Computed values

Formula & Space group & Theory & Energy separation to the next valence band of the same spin [eV] \\
\hline
Ca5TaN4F2 & Amm2, #38 & DFT (r2SCAN) & 2.08 \\
RbNa2CrF8 & P-1, #2 & r2SCAN+U & 0.00 \\